First-principles data

| Formula | System | Functional | Remark | Quadrupole coupling C_Q of ¹⁷O [MHz] |
|---|---|---|---|---|
| InGaZnO4 quenched into the amorphous state at 3 K ps⁻¹ | O atom (bonded to 1 In, 1 Ga and 1 Zn; 3.15 Å from the defect) at interstitial H (charge -1; as H on metal; nearest metals Zn at 1.7 Å, Ga at 1.8 Å, Ga at 3.0 Å, Zn at 3.3 Å and Ga at 3.3 Å) | HSE06 on r2SCAN geometries | such values missed their lab check; a learned potential made the glass; usually not the lowest form at this charge; includes a lasting rearrangement of the glass | 5.42 |